DFT results

With r²SCAN molecular dynamics, we obtain for the Al PKA in Al2O3 (corundum structure, bonded to 6 O, 190-atom cell at 0 K, kicked about 3° off [10-10], 37° from pointing at a bonded neighbour, on a line that passes 0.6 Å from the Al atom 2.7 Å ahead, one trajectory after a recoil of 88.7 eV) a ΔE_pot at 3.13 fs (relative to the pristine crystal) of 9.30 eV, a ΔE_pot at 4.98 fs (relative to the pristine crystal) of 20.65 eV, a ΔE_pot at 7.53 fs (relative to the pristine crystal) of 32.53 eV, a ΔE_pot at 10.54 fs (relative to the pristine crystal) of 40.55 eV, a ΔE_pot at 16.41 fs (relative to the pristine crystal) of 27.52 eV and a ΔE_pot at 24.19 fs (relative to the pristine crystal) of 47.58 eV.